Computed values

We ran DFT-r2SCAN on ordered W0.6Mo0.4 (#12) ((001) in-plane biaxial strain of +0.8%) and found that its lattice parameter a is 10.09 Å, its unit-cell edge length b is 3.190 Å, its lattice constant c is 7.093 Å, its density is 15.41 g/cc, its mean distance to the closest neighbouring atom is 2.741 Å and its smallest first-neighbour distance of tungsten is 2.740 Å.

We ran DFT-PBE on MnNi4C2Si (#140) and found that its magnetic moment per atom is 0.39 μB per atom.